First-principles data

We ran r²SCAN+rVV10 on the reaction HCl(g) → Cl(surface) + 1/2 H2(g) on Cl adsorbed on clean Ag(111), coverage 10.4 nm⁻² (0.86 nm² surface cell) (remark: this method missed its lab check; a rebuilt layer, which a real surface needn't reach) and found that its mean differential reaction energy over the range from zero to this coverage is -0.64 eV.
When the reaction 1/2 H2(g) → H(surface) on H adsorbed on clean Mo(110), coverage 28.6 nm⁻² (0.84 nm² surface cell) is calculated with r²SCAN+rVV10 (remark: this method missed its lab check; a rebuilt layer, which a real surface needn't reach), the mean differential reaction energy over the range from zero to this coverage is -0.36 eV and the mean energy of reaction for raising the coverage from 21.5 per nm² to this value is 0.19 eV.
When the reaction NH2(surface) + 1/2 F2(g) → F(surface) + 1/2 N2(g) + H2(g) on rearranged model of NH$_{2}$- and NH-bearing amorphous Si$_{3}$N$_{4}$ with F replacing NH$_{2}$ at an areal density of 0.9 nm⁻² (1.16 nm² surface cell) is calculated with RPBE//r²SCAN+rVV10 (remark: not checked against measurements; its edge-sharing tetrahedra may be unusually reactive; one patch of a glass that a learned potential made), the mean differential reaction energy over the range from zero to this coverage is -3.10 eV.
We ran rev-vdW-DF2//r²SCAN+rVV10 on the reaction 1/2 H2(g) → H(surface) on initially clean TiN(100) after adsorption of 22.4 H atoms per nm² (0.71 nm² surface cell) (remark: not checked against measurements; a rebuilt layer, which a real surface needn't reach) and found that its mean differential reaction energy over the range from zero to this coverage is 0.06 eV and its mean energy of reaction for raising the coverage from 16.8 per nm² to this value is 0.10 eV.
We ran rev-vdW-DF2//r²SCAN+rVV10 on the reaction Cl(g) → Cl(surface) on initially clean RuAl(110) after adsorption of 4.0 Cl atoms per nm² (1.00 nm² surface cell) (remark: r2SCAN+rVV10 missed its lab check; r2SCAN+rVV10's magnetism here may be an artefact) and found that its mean differential reaction energy over the range from zero to this coverage is -3.69 eV.
We ran HSE06//r²SCAN+rVV10 on the reaction OH(surface) + HCl(g) → Cl(surface) + H2O(g) on hydroxylated m-HfO$_{2}$ (-111) surface, terminal OH density 2.3 nm⁻² and bridging OH density 2.3 nm⁻², following replacement of 3.1 OH nm⁻² by Cl (1.31 nm² surface cell) (remark: not checked against measurements) and found that its mean differential reaction energy over the range from zero to this coverage is -0.38 eV and its mean energy of reaction for raising the coverage from 1.5 per nm² to this value is -0.28 eV.
We ran rev-vdW-DF2//r²SCAN+rVV10 on the reaction H2S(g) → S(surface) + H2(g) on S adsorbed on clean Cu(111), coverage 6.1 nm⁻² (0.66 nm² surface cell) (remark: r2SCAN+rVV10 missed its lab check) and found that its mean differential reaction energy over the range from zero to this coverage is -1.15 eV.
When the reaction O(surface) + 2 HF(g) → 2 F(surface) + H2O(g) on fluorinated wurtzite ZnO(0001), with 5.6 bridging F per nm², after replacing 0.9 O per nm² by 2 F each (1.08 nm² cell) is calculated with r²SCAN+rVV10 (remark: not checked against measurements; a rebuilt layer, which a real surface needn't reach; the polar slab has an unscreened field), the mean differential reaction energy over the range from zero to this coverage is -1.96 eV.
When the reaction HF(g) → HF(surface, split or whole) on initially bare α-quartz SiO2(0001), closed by siloxane bridges, after adsorbing 0.7 HF per nm² (1.44 nm² cell) is calculated with HSE06//r²SCAN+rVV10 (remark: not checked against measurements; a rebuilt layer, which a real surface needn't reach), the mean differential reaction energy over the range from zero to this coverage is -1.26 eV.
We ran r²SCAN+rVV10 on the reaction 1/2 Cl2(g) → Cl(surface) on Cl-adsorbed cubic TaN(100) (θ = 2.6 Cl/nm², initially adsorbate-free surface) (0.77 nm² surface cell) (remark: not checked against measurements; the starting surface has a lower form) and found that its mean differential reaction energy over the range from zero to this coverage is -3.08 eV and its mean energy of reaction for raising the coverage from 1.3 per nm² to this value is -3.01 eV.
We ran r²SCAN+rVV10 on the reaction HF(g) → HF(surface, split or whole) on HF-exposed hydroxylated m-ZrO$_{2}$(-111) (starting surface 4.5 bridging OH/nm², HF uptake 0.8 per nm²) (1.33 nm² surface cell) (remark: not checked against measurements; a rebuilt layer, which a real surface needn't reach) and found that its mean differential reaction energy over the range from zero to this coverage is -1.80 eV.
We ran r²SCAN+rVV10 on the reaction HF(g) → HF(surface, split or whole) on AlN(10-10), with one OH on each top Al and one H on each top N, after adsorbing 2.2 HF per nm² (0.93 nm² surface cell) (remark: not checked against measurements; a rebuilt layer, which a real surface needn't reach; the starting surface has a lower form) and found that its mean differential reaction energy over the range from zero to this coverage is -2.17 eV and its mean energy of reaction for raising the coverage from 1.1 per nm² to this value is -1.87 eV.